Calculated properties

At the r2SCAN level, Hf4Pd2In5 (P2/m, no. 10) shows a CIE L* of 79, an a* (CIELAB colour) of 0.00, a CIELAB b* (+ yellow, − blue) of 2 and a CIELAB chroma C* of 2.

According to r2SCAN, CsCuSc2S4 (Cmcm, no. 63) has a NN Cu–S separation of 2.27 Å, a NN Sc–S separation of 2.56 Å and a NN Cs–S separation of 3.23 Å.

According to r2SCAN+rVV10, Ba2IrCuN (P4/mmm, no. 123) has a Ba 5d projected DOS at the Fermi level (states/eV per Ba atom) of 0.49, an Ir 5d projected DOS at the Fermi level (states/eV per Ir atom) of 0.33, a Cu 3d projected DOS at the Fermi level (states/eV per Cu atom) of 0.036 and a N 2p projected DOS at the Fermi level (states/eV per N atom) of 0.16.

According to r2SCAN, Hf3Zr (P63/mmc) has an electronic DOS at the Fermi energy of 0.63 per eV per atom.